Compound; System; Method; Remark; Result
an As vacancy near the interface of HfO2 on Ga-terminated GaAs(001); 4.7 Å into the GaAs from interface 1, the upper cation-terminated (001) face of GaAs against HfO2, at a site bonded to 4 Ga; r2SCAN; "one site in one model; a metastable level in HSE06; not converged with the cell's size; the same calculation in HSE06 missed its lab check"; energy of the 0/-1 transition level relative to the valence-band edge of GaAs 0.45 eV
As on Ga's site near the interface of Al2O3 on As-terminated GaAs(001); 5.2 Å into the GaAs from interface 2, the lower As-terminated (001) face of GaAs against Al2O3, at a site bonded to 4 As; HSE06; "one site in one model; this method missed its lab check"; "energy of the +2/+1 transition level relative to the valence-band edge of GaAs 0.32 eV; Ec − E(+2/+1), GaAs 0.93 eV; thermodynamic charge-state transition energy (+2/+1) measured from the valence band top of amorphous Al2O3 3.99 eV; E_CBM(a-Al2O3) − ε(+2/+1) 1.44 eV; energy of the +1/0 transition level relative to the valence-band edge of GaAs 0.63 eV; Ec − E(+1/0), GaAs 0.62 eV"